DFT results

Tb2NdK3S6 (space group C2/m, #12); r2SCAN+rVV10; hole effective mass along a: 0.67 mₑ; hole mass along the b-axis: 0.67 mₑ; out-of-plane hole effective mass (⊥ ab): 3.5 mₑ